DFT results

m-HfO₂, Al–Ta complex (Al_Hf–Ta_Hf), charge -1, spin 1/2, about C1 symmetry, nucleus: Hf with 7 O at 2.05 to 2.29 Å, 3.24 Å from the atom with the most spin / hybrid DFT (HSE06) (remark: hardly checked against measurements for such a metal; the isotropic part lacks core polarization) / ¹⁷⁷Hf Fermi contact hyperfine interaction -8.75 MHz / ¹⁷⁷Hf anisotropic hyperfine parameter b (A∥ = a + 2b) 0.91 MHz
ordered Hf₀.₅Zr₀.₅O₂ (Pc), La–Y complex (La_Hf–Y_Zr), polar orthorhombic phase, Hf and Zr in alternate (001) planes, charge -1, spin 1/2, about C1 symmetry, nucleus: Hf with 7 O at 2.07 to 2.20 Å, 2.13 Å from the atom with the most spin / hybrid DFT (HSE06) (remark: this charge is never the stable one; the defect's images may have set the spin's place; the isotropic part lacks core polarization) / ¹⁷⁷Hf Fermi contact hyperfine interaction -15.7 MHz / ¹⁷⁷Hf anisotropic hyperfine parameter b (A∥ = a + 2b) -0.49 MHz